First-principles data

[GGA-PBEsol] Si (001) (2×1 phase, H-capped elsewhere), band of the umbrella of SiH3 bonded to Si (one mode per cell) at the reacting site after the step Si2H6(g) → Si2H5* + H* (at the two atoms of one dimer (bare Si and bare Ge)), computational cell 2.4 nm² in area (remark: not checked against measurements; the product may have lower forms; rough, from few k-points): integrated IR absorption intensity per cell, summed over both in-plane polarisations = 320 km/mol